PBE+D3(BJ) gives NbWS3Se (P3m1) (-2% biaxial strain in the (0001) plane) a mean atomic volume of 18.0 Å³ per atom.